First-principles data

[TeO2(OH)(H2O)]− in water, see-saw coordination, S = 0 state by B3LYP-D4/C-PCM with 12 explicit outer waters => mean Te–oxo bond distance 1.890 Å, Te–O(H) bond length (avg.) 2.010 Å, mean Te–O(aqua) distance 2.760 Å, average number of hydrogen bonds donated to outer-sphere water molecules 2.5, average number of hydrogen bonds accepted from outer-sphere water molecules 7